{"compound": "splitting of a free BiCl2 molecule into neutral BiCl and Cl fragments", "method": "B2GP-PLYP-D3(BJ)//ωB97X-D3(BJ)", "remark": "not checked against measurements", "bond strength (BDE, 0 K) [eV]": 2.71}
{"compound": "gaseous SnCl4(NHMe2)", "system": "name: tetrachloro(dimethylamine)tin", "method": "ωB97M-V without VV10//ωB97X-D3(BJ)", "remark": "not checked against measurements", "static electronic polarizability (αxx + αyy + αzz)/3 [Å3]": 19.1}
{"compound": "L12 PtCu3", "system": "structure optimized with r2SCAN", "method": "HSE06 + Boltzmann transport with a constant relaxation time", "remark": "the same calculation in r2SCAN missed its lab check on Hall coefficients for a constant mean free path; the mean Hall coefficient's sign depends on the scattering that is assumed", "ordinary Hall coefficient R0 in the weak-field limit at 295 K (negative for electron-like carriers) [×10⁻¹⁰ m³/C]": -0.218}
{"compound": "the gas-phase dissociative ionization e⁻ + InMe(OiPr) → In(OiPr) + CH3⁺ + 2 e⁻", "method": "ωB97M-V//ωB97X-D3(BJ)", "remark": "not checked against measurements", "0 K thermochemical limit for the reaction [eV]": 10.41}
{"compound": "electron ionization of gaseous GaO(OH) with neutral loss of GaO to leave OH⁺ and 2 free electrons", "method": "r²SCAN-D4//ωB97X-D3(BJ)", "remark": "not checked against measurements", "0 K thermochemical limit for the reaction [eV]": 16.64}
{"compound": "low-cristobalite SiO2(101) carrying 4.9 single silanol (≡Si–OH) sites per nm²", "system": "etch step (*O)3SiF + SF4(g) → (*O)2SiF2 + *OSF3 (SF4 breaking the Si-O back bond), simulation box with 1.63 nm² in-plane area", "method": "transition-state theory on HSE06-D3(BJ)//r²SCAN+rVV10 with a ωB97M-V cluster correction", "remark": "r2SCAN+rVV10 missed its lab check on barriers", "log10 of the elementary-step rate per free surface site in s⁻¹ from the gas at p = 1 Torr and T = 25 °C": -14.9, "log10 of the elementary-step rate per free surface site in s⁻¹ from the gas at p = 1 Torr and T = 250 °C": -8.3, "log10 of the elementary-step rate per free surface site in s⁻¹ from the gas at p = 1 Torr and T = 600 °C": -4.6, "log base 10 of the per-second reaction rate constant of the adsorbed species at 25 °C": -11.5, "log base 10 of the per-second reaction rate constant of the adsorbed species at 250 °C": -1.6, "log base 10 of the per-second reaction rate constant of the adsorbed species at 600 °C": 3.7}
{"compound": "low-density non-crystalline InGaZnO4 (mass density 4.75 g/cm³)", "system": "Ga atom (neighbours O at 1.84, 1.85 and 1.86 Å; H at 1.54 Å; nearest metal Zn at 2.75 Å; 1.54 Å from the defect) at an O vacancy holding one H (charge -1; as H on metal; the missing O was bonded to 1 In, 1 Ga and 1 Zn; nearest metals In at 1.7 Å, Zn at 1.8 Å, Ga at 2.3 Å, In at 3.7 Å and In at 4.2 Å)", "method": "LAK ΔSCF on r²SCAN geometries", "remark": "not checked against measurements; a learned potential made the glass; metals trap two of the electrons, and in HSE06 such forms are almost never as stable as charge +1; without the cell's charged background, about 0.2 eV higher per unit of positive charge", "Ga 2p BE shift vs. mean Ga BE of the defect-free film [eV]": -0.58}
{"compound": "tetragonal WSi2", "space_group": "I4/mmm, #139", "system": "exchange of a host W atom with a neighboring W vacancy, jump vector (0, -1, 0) in fractional coordinates, jump length 3.21 Å", "method": "DFT-PBEsol", "remark": "not checked against measurements", "energy barrier Eb [eV]": 6.93}
{"compound": "gas-phase reaction cyclo[C(CHCH2)CHCHCHCHCH] → cyclo[C(CHCH)CHCHCHCHCH] + H", "method": "a collision-limit estimate on ωB97M-V//PBE0-D3(BJ) with Lindemann falloff", "remark": "not checked against measurements", "decadic logarithm of the maximum rate coefficient in s⁻¹ at 300 °C in 100 Pa of N2": -25.4}
{"compound": "cyclo[CCCH2CH2CCCH2CH]_ad + O_ad → cyclo[CCCH2CHCCCHCH2]_ad + OH_ad on the (211) surface of Ir", "method": "rev-vdW-DF2", "breaking C-H bond distance at the TS [Å]": 1.54, "H-O bond length in the transition state (forming bond) [Å]": 1.20, "imaginary frequency of the transition state (magnitude, rigid slab) [cm^-1]": 1534, "net atomic Bader charges summed over the adsorbate in the transition state [e]": -1.24, "ZPE correction to Ea,fwd [eV]": -0.18}
{"compound": "Rh5Si3", "space_group": "Pbam", "system": "r2SCAN structure, axes c < a < b", "method": "r²SCAN + SOC", "ρ₀λ product along a (constant mean free path approximation) [×10⁻¹⁶ Ω m²]": 17.4, "ρλ along the b axis at constant λ [×10⁻¹⁶ Ω m²]": 31.5, "c-axis ρ₀λ figure of merit in the constant-mean-free-path approximation [×10⁻¹⁶ Ω m²]": 17.0, "ρ0λ from the directionally averaged conductivity in the constant-mean-free-path approximation [×10⁻¹⁶ Ω m²]": 20.3}
{"compound": "a-Si3N4 slab terminated by NH2 (4.3 nm⁻²) and NH (4.3 nm⁻²)", "system": "reaction N-H* + Ru(EtCp)(dmpd) → N-Ru(dmpd)* + EtCpH (Ru(EtCp)(dmpd) = (2,4-dimethylpentadienyl)(ethylcyclopentadienyl)ruthenium) at a full inhibitor layer of acetylacetone (enol) (bound by Hacac + NH2* → C5H7O2* + NH3; 3.4 per nm²), 10 Pa gas pressure, 1.16 nm² cell", "method": "transition-state theory on rev-vdW-DF2//r²SCAN+rVV10", "remark": "not checked against measurements; from a constrained structure, not a true saddle; its edge-sharing tetrahedra may be unusually reactive; one patch of a glass that a learned potential made; the final products' energy is unknown; the slab has a lower form; with estimated vibrations", "log10 of the net turnover frequency in s⁻¹ at 150 °C, neglecting competing reactions": -106.6, "log10 of the net turnover frequency in s⁻¹ at 250 °C, neglecting competing reactions": -86.7, "log10 of the net turnover frequency in s⁻¹ at 350 °C, neglecting competing reactions": -73.2}
{"compound": "non-crystalline Si4O5N2", "system": "reaction Si-N + H2O → Si-OH + H-N of one molecule with one Si-N bond, for the bond with the lowest-energy transition state found", "method": "rev-vdW-DF2 on r²SCAN+rVV10 geometries", "remark": "barely checked against measurements; a learned potential made the glass; probably about 0.2 eV too low, to judge by coupled cluster on molecules; the attacked bond doesn't fully break", "ETS − E(lowest state of the molecule beside the bond) [eV]": 0.62}
{"compound": "alpha-Al2O3", "system": "V_Al center, charge -1, spin 1, about C1 symmetry, nucleus: Al with 6 O at 1.76 to 2.08 Å, 1.94 Å from the atom with the most spin, mean of 2 alike", "method": "DD-PBE0 on HSE06 geometries", "remark": "the isotropic part lacks core polarization", "a_iso(²⁷Al) [MHz]": -7.75, "²⁷Al dipolar hyperfine coupling b (A∥ = a_iso + 2b) [MHz]": 0.69}
{"compound": "reaction H2* + F* → HF* + H* on W(110)", "method": "harmonic transition-state theory on RPBE//rev-vdW-DF2", "log10(kf/s⁻¹) at 200 °C, per site at unit coverages": 4.5, "log10(kf/s⁻¹) at 300 °C, per site at unit coverages": 5.9, "log10(kf/s⁻¹) at 400 °C, per site at unit coverages": 6.8, "log10 of the reverse rate constant in s⁻¹ at 300 °C, per site at unit coverages": 9.3}
{"compound": "reaction Ni(CH2CHCH2)(Cp)* → Ni(CH2CHCH)(Cp)* + H* on Ni-terminated δ-Ni2Si(100) (axes b < a < c)", "method": "optB88-vdW//rev-vdW-DF2", "remark": "the same calculation in rev-vdW-DF2 missed its lab check", "barrier height from the adsorbed reactant to the transition state [eV]": 0.53, "apparent activation energy relative to the gas-phase reactant [eV]": -2.57}
{"compound": "amorphous ternary oxide containing indium and zinc in a mole ratio of 1 to 1", "system": "Zn atom (neighbours O at 2.01, 2.01, 2.03 and 2.05 Å; H at 1.78 Å; nearest metal Zn at 2.72 Å; 1.78 Å from the defect) at interstitial H (charge -1; as H on metal; nearest metals Zn at 1.8 Å, In at 1.9 Å, Zn at 2.0 Å, Zn at 3.0 Å and In at 3.1 Å)", "method": "HSE06 ΔSCF on r²SCAN geometries", "remark": "not checked against measurements; a learned potential made the glass; it may ionize in a larger cell; usually not the lowest form at this charge; without the cell's charged background, about 0.2 eV higher per unit of positive charge", "Zn 2p BE shift vs. mean Zn BE of the defect-free film [eV]": -0.45}
{"compound": "Gd substituting for Al at the 180° domain wall on (10-10) in wurtzite AlN", "system": "zigzag-type IDB*, defect charge state 0, defect coverage of one per 93 Å² of wall, planar wall displacement", "method": "HSE06 on r²SCAN+rVV10 geometries", "remark": "not checked against measurements", "energy barrier for the domain wall to step through the defect in the easier direction [eV]": 3.276, "activation energy of the single wall step that crosses the defect, taken in the harder direction [eV]": 3.385, "maximum cumulative energy rise as the domain wall passes the defect, easier direction [eV]": 3.367, "overall migration barrier of the domain wall past the defect in the harder direction [eV]": 3.399, "domain-wall motion barrier without the defect, for the same wall area [eV]": 3.071}
{"compound": "hexagonal La2O3", "space_group": "P-3m1, #164", "system": "Ag_i center, atoms exchanged with reservoirs of the pure elements", "method": "r²SCAN with HSE06 band edges", "remark": "a lower state may be missing; not checked against measurements", "E_form (EF at midgap) [eV]": 3.27, "favored charge state for the Fermi level at the gap center [e]": 1}
{"compound": "clean Mo(110)", "system": "reaction SiMe3(NHSiMe3) → C6H18NSi2* + H* (by C-H scission; SiMe3(NHSiMe3) = hexamethyldisilazane), 1.12 nm² of surface per supercell", "method": "r²SCAN+rVV10", "transition-state Bader charge of the reacting Mo atom [e]": 0.22, "transition-state Bader charge of the reacting C atom [e]": -1.01, "transition-state Bader charge of the reacting H atom [e]": -0.14}
{"compound": "the gas-phase ion-pair formation e⁻ + As(OH) → As⁺ + OH⁻ + e⁻", "method": "PBE0-D3(BJ)//ωB97X-D3(BJ)", "remark": "not checked against measurements; an atom's spin-orbit lowering may be too small", "0 K thermochemical limit for the reaction [eV]": 11.44}
{"compound": "free pair of neutral germanium and lead atoms", "system": "lowest state identified, spin-unrestricted SCF", "method": "scalar-relativistic r²SCAN", "mean-square total spin ⟨S²⟩ at a distance of 2.4 Å": 2.01}
{"compound": "reaction MoO2Cl(g) + e⁻ → MoOCl⁻(g) + O(g)", "method": "r²SCAN-D4//ωB97X-D3(BJ)", "remark": "not checked against measurements; a ground state's spin is unsure", "0 K thermochemical limit for the reaction [eV]": 5.20}
{"compound": "gas-phase ion-pair formation e⁻ + SiEt(OMe) → SiEt⁺ + OCH3⁻ + e⁻", "method": "PBE0-D3(BJ)//ωB97X-D3(BJ)", "remark": "not checked against measurements", "0 K thermochemical limit for the reaction [eV]": 9.88}